## B2 CoAl, in the CoFe lattice
SCAN results
net magnetization: 0.1 Bohr magnetons per atom

## FeCoB₂ [No. 11], uniaxially strained by +1.5% along [001]
PBE results
net magnetization: 0.3 Bohr magnetons per atom

## Y₂MnIrPb₂ [No. 115]
PBE results
net magnetization: 0.6 Bohr magnetons per atom

## MnCo₇ [No. 123], +3% equibiaxial strain in (001), other strain components zero
PBEsol results
net magnetization: 1.9 Bohr magnetons per atom